1. RbHgBiF6 in No. 149: GGA-PBEsol G_VRH 7.83 GPa, Young's modulus (Voigt–Reuss–Hill average) 20.95 GPa, second-order elastic constant C11 47.29 GPa, second-order elastic constant C12 31.86 GPa, second-order elastic constant C13 15.69 GPa
2. Tl2NaRhF6 in No. 225: HSE06@PBE calculated energy gap 3.97 eV
3. BaSrCu3O5 in No. 38: PBEsol+DMFT largest screened d-shell local moment in the paramagnetic phase 0.379 μ_B, max. instantaneous d moment 0.913 μ_B, quasi-particle mass in units of the bare band mass 3.178
4. V2GaC in No. 194: optB86b-vdW average DOS within approximately ±0.2 eV of the Fermi level 0.590 states/eV per atom
5. WMoRu3Ir3 in No. 38: r2SCAN+SOC V/N 14.2 Å³/atom
6. InCdBiBr6 in No. 149: GGA-PBEsol Debye temperature from elastic constants 106.9 K
7. NbRu2Ni in No. 123: HSE bulk modulus K 282 GPa
8. ScInAl2N4 in No. 160: GGA-PBEsol electron effective mass m* 0.57 m0